Crystal  Symmetry  Method  Result
Mg₂SrY  Fm3̄m  PET-OMat-S (machine-learned potential)  shear modulus (VRH average) 13.63 GPa; aggregate Young's modulus Y (VRH) 35.11 GPa; elastic constant C11 35.88 GPa; elastic constant C12 23.46 GPa; elastic constant C44 22.91 GPa; Poisson's ratio (Voigt–Reuss–Hill average) 0.288
Sr2YAgF8  I4/mmm  DFT (PBEsol)  ΔE_f -3.49 eV/atom
Mg₂Pd₂Sn  Immm  PET-OMat-S (machine-learned potential)  ΔE_f -0.54 eV/atom
Au2AgAl  R-3m  r2SCAN+D3(BJ)  density of electronic states g(E) within roughly 0.2 eV on either side of the Fermi level 0.216 states/eV per atom; average Fermi velocity 9.400 10⁵ m/s; Drude plasma energy ħω_p averaged over directions 6.334 eV; in-plane Drude plasma frequency 6.212 eV; intraband plasma frequency ω_p (E ∥ c) 6.572 eV; orientation-averaged ρλ product 14.01 10⁻¹⁶ Ω m²
MoNbSi₅Ti  P4/mmm  DFT (PBEsol)  density of electronic states g(E) within roughly 0.2 eV on either side of the Fermi level 0.761 states/eV per atom
AgCs₃F₄  Immm  vdW-DF3-opt2  V/N 23.7 Å³/atom
As₂GaIn₄Sb₃  R3m  PET-MAD-S 1.6 (machine-learned potential)  lowest ω_opt(Γ) (< 0 if imaginary) 26.89 cm⁻¹
Sr2EuAl  P4mm  DFT (PBEsol)  calculated density 3.947 g cm⁻³; average distance from each atom to its closest neighbor 3.426 angstrom; unit cell dimension a 3.913 angstrom; c lattice constant 9.730 angstrom; average Eu-site bond length (13 nearest neighbors) 3.695 angstrom
Cs₂H₆Pd  Fm3̄m  MACE-MPA-0 (machine-learned potential)  V/N 20.1 Å³/atom
NaLi2Au3C6  R32  r2SCAN meta-GGA  static dielectric constant 7.3
Be₂HgS₂Te  P3m1  r2SCAN meta-GGA  V/N 20.6 Å³/atom
Cd₃Mg₂SSe₄  R3m  vdW-DF2  effective mass of electrons 0.09 mₑ